Calculated properties

In experiments on SiC (P63mc), the formation enthalpy is -65.2 kJ/mol (6H, 298 K). At the r2SCAN level, 6H-SiC in P63mc (started as P63mc (form 2)) (remark: doubtful: it includes the strain energy of another functional's geometry) shows a formation energy of -0.36 eV/atom.
According to LDA, K₄CdSb₂ in R-3m, #166 (remark: doubtful: it includes the strain energy of another functional's geometry) has a formation energy of -0.41 eV/atom.
According to PBEsol, CaGaSiH in P3m1, #156 has a formation energy of -0.43 eV/atom.
According to r2SCAN, CaAl₂Ge₂ in P-3m1, #164 has a formation energy of -0.48 eV/atom.
At the LDA level, HfZr₂N₃ in I4/mmm, #139 shows a formation energy of -2.20 eV/atom.
At the AM05 level, Rb₂PtC₂ in P-3m1, #164 shows a formation energy of 0.00 eV/atom.
According to PBEsol, Cu3InGa2O6 in C2/m has a formation energy of -1.32 eV/atom.
At the LDA level, MgZn₂S₃ in I-4m2, #119 (remark: doubtful: it includes the strain energy of another functional's geometry) shows a formation energy of -1.10 eV/atom.
At the PET-OMAD-S (machine-learned potential) level, RhCu in P3m1, #156 shows a formation energy of 0.05 eV/atom.
According to PBEsol, Ta₃TiC₂ in P3m1, #156 has a formation energy of -0.66 eV/atom.
In experiments on AuIn2 (Fm-3m), the formation enthalpy is -18 kcal/mol (298.15 K). At the r2SCAN level, AuIn2 in Fm-3m shows a formation energy of -0.31 eV/atom.
In the lab, InTe (I4/mcm) shows a formation enthalpy of -17.2 kcal/mol (298 K). At the r2SCAN level, InTe-II shows a formation energy of -0.39 eV/atom.
At the PET-OMat-S (machine-learned potential) level, Al₃PN₂ in Cmc2₁, #36 shows a formation energy of -1.05 eV/atom.
According to PET-OMAD-S (machine-learned potential), Ga₂NP in P-4m2, #115 has a formation energy of -0.29 eV/atom.
At the PBEsol level, TiWGe₄ in P4/mmm, #123 shows a formation energy of -0.23 eV/atom.
At the PBE level, SrWS₄ in I4₁/a, #88 shows a formation energy of -0.98 eV/atom.
At the TPSS level, Hf₂ZrC₂N in I4mm, #107 (remark: doubtful: it includes the strain energy of another functional's geometry) shows a formation energy of -1.38 eV/atom.
At the PET-MAD-S 1.6 (machine-learned potential) level, Sn2GeSi in P-4m2 shows a formation energy of 0.09 eV/atom.
At the PBEsol level, Nb2VB6 in R-3m shows a formation energy of -0.77 eV/atom.
At the MACE-MPA-0 (machine-learned potential) level, ordered Ta₀.₅Nb₀.₅W in P4/mmm, #123 shows a formation energy of -0.07 eV/atom.
At the PBEsol level, HfSnO₄ in I4₁/amd, #141 shows a formation energy of -2.46 eV/atom.
According to r2SCAN, AgTiS2 in P-3m1 has a formation energy of -1.04 eV/atom.
At the PET-OMAD-S (machine-learned potential) level, ordered Mg₀.₂₅Cd₀.₇₅Te in Cm, #8 shows a formation energy of -0.49 eV/atom.
At the optB88-vdW level, W₃Re₂ in R-3m, #166 (remark: doubtful: it includes the strain energy of another functional's geometry) shows a formation energy of 0.09 eV/atom.
At the r2SCAN level, HfTaSi in Ima2, #46 shows a formation energy of -0.68 eV/atom.
According to PBE, ordered RuGe₀.₅Si₀.₅ in Fm-3m, #225 (remark: doubtful: it includes the strain energy of another functional's geometry) has a formation energy of -0.36 eV/atom.
According to PET-OMat-S (machine-learned potential), Cu₂AgSn in P-6m2, #187 has a formation energy of 0.16 eV/atom.
According to optB88-vdW, LaAlSi in P-6m2, #187 has a formation energy of -0.67 eV/atom.
Experimentally, ZnTe (F-43m) has a formation enthalpy of -117.6 kJ/mol. At the LDA level, NaCl-type ZnTe shows a formation energy of -0.17 eV/atom.
At the r2SCAN level, TiNb₂Ru₃ in P4/mmm, #123 shows a formation energy of -0.44 eV/atom.
At the PBE level, HfWCN in P3m1, #156 shows a formation energy of -0.60 eV/atom.
In experiments on ZnSe (zincblende, F-43m), the formation enthalpy is -163.2 kJ/mol (300 K). At the LDA level, ZnSe in Fm-3m shows a formation energy of -0.41 eV/atom.